Calculated properties

Si(100) 2×1 with both atoms of every dimer bearing one H, etch step (*Ge)(*Si)(*SiH)SiH + HCl(g) → (*Ge)(*Si)SiHCl + *SiH2 (HCl breaking the Si-Si dimer bond; Ge in place of one of the site's Si neighbours), 1.18 nm² surface cell; r2SCAN+rVV10 (remark: not checked against measurements); ΔE_ads before reaction (negative if bound): -0.14 eV; ΔE_rxn (separated reactants → product): -0.96 eV
Al (Fm-3m), N trapped at a vacancy, N next to 4 Al; r²SCAN (remark: rough, from a coarse k-mesh); defect relaxation volume: 7.3 Å^3
O vacancy at the 180° domain boundary on the (010) plane in polar Pca2₁ Hf₀.₅Zr₀.₅O₂, opposite sign of tetragonal distortion in the two domains, no polar-layer offset, local Pbca structure, cations layered along [001], defect of charge 0 at fractional coordinates (0.25, 0.25, 0.25) of the paraelectric parent, 4-coordinated oxygen site, wall area 53 Å² per defect, oxygen crosses the cation plane as the wall moves; LDA on r2SCAN+rVV10 geometries (remark: not checked against measurements); energy barrier for the DW to step through the point defect, easy direction of motion: 0.802 eV; activation energy for the domain wall to step through the defect (harder direction): 0.804 eV; overall DW propagation barrier across the defect site (easier direction): 0.804 eV; overall energy barrier for the domain wall to pass the defect, harder direction: 0.805 eV; intrinsic domain-wall motion barrier (no defect) for the same wall area: 0.766 eV
amorphous Si₃N₄ with 4.3 NH₂ and 4.3 NH per 100 Å² of surface, reaction [C4H8O]* + Ru(PhEt)(Et-chd) → [C4H8O]Ru(PhEt)* + Et-chd (Ru(PhEt)(Et-chd) = (1-ethyl-1,4-cyclohexadiene)(ethylbenzene)ruthenium) at a full inhibitor layer of butanal (bound by butanal → C4H8O*; 0.9 per nm²), 1.16 nm² supercell; HSE06-D3(BJ)//r2SCAN+rVV10 (remark: not checked against measurements; a spectator ligand has slipped on or left its metal; from a constrained structure, not a true saddle; its edge-sharing tetrahedra may be unusually reactive; one patch of a glass that a learned potential made; the constraint may raise the top; the slab has a lower form); transition-state energy relative to the separated reactants: 2.75 eV; activation energy from the adsorbed state: 3.93 eV
amorphous Al₂O₃ surface at a coverage of 7.2 OH per nm², surface Al atom (bonded to 4 O, and to O of the adsorbate; 1.8 Å below the adsorbate-free surface's top heavy atom) beside reacted MeSO3H (split into CH3O3S (on Al) and H (on O)), surface coverage 0.90 nm⁻²; HSE06 ΔSCF on r2SCAN+rVV10 geometries (remark: its lab check passed, but had no case like this; one small patch, and a learned potential made the glass; the surface is metastable, as it has a lower form; its calibration, in a metal, may not carry over; other products may be lower); Al 2p3/2 core-level binding energy (CLBE, from the surface's pre-adsorption vacuum level, aligned to one measured peak): 79.72 eV
gaseous ReI, name: rhenium monoiodide; ωB97M-V//ωB97X-D3(BJ) (remark: a ground state's spin is unsure); E(cation, optimized) − E(cation, neutral geometry): -0.14 eV; negative-ion energy change on relaxing from the neutral's geometry: -0.08 eV
As-doped wurtzite GaN (8.33% anion substitution), unstrained single-domain Ga₄₈N₄₄As₄ supercell; r²SCAN (remark: not checked against measurements); stiffness coefficient C11: 324 GPa; stiffness coefficient C12: 118 GPa; stiffness coefficient C13: 85 GPa; stiffness coefficient C33: 362 GPa; stiffness coefficient C44: 88 GPa
gaseous RuF2(CO)4, name: tetracarbonyldifluororuthenium; ωB97M-V//ωB97X-D3(BJ); RMS radius of the excess-electron orbital in the fragmented anion: 1.8 Å